Formula	Space group	System	Functional	Vacuum work function [eV]
HfRuPtSi2	I-4m2	(100) facet, thickness t = 3.9 Å	DFT (LDA)	4.9